DFT results

We ran r²SCAN on Au1 La1 O1 Se1 [Cmme] and found that its mean on-site force constant Φ$_{ii}$ of La is 162 N/m, its mean on-site force constant Φ$_{ii}$ of Au is 100 N/m, its mean on-site force constant Φ$_{ii}$ of O is 124 N/m and its mean on-site force constant Φ$_{ii}$ of Se is 109 N/m.
When F4 Pd1 Sr1 [I4/mcm] is calculated with r²SCAN, the linear strain along a (%) per 1% increase in volume is 0.39 and the percentage lattice strain Δc/c at 1% volume dilatation is 0.22.
When negative charge carriers (e⁻) in neodymium hydroxychloride (Nd(OH)$_2$Cl) [P2$_1$/m] is calculated with r2SCAN with spin–orbit coupling, the max. power factor/τ (T = 300 K) is 4.1 ×10¹⁰ W/(m K² s), the max. power factor/τ (T = 600 K) is 12 ×10¹⁰ W/(m K² s) and the max. power factor/τ (T = 900 K) is 23 ×10¹⁰ W/(m K² s).
We ran r2SCAN+U on Na2UBr6 [P-3m1] and found that its total magnetic moment per atom is 0.2 μ_B/atom.